C3H12TlN (space group R3m, No. 160), at 3 GPa | PBEsol+D3(BJ)+SOC | volume 8 A^3/atom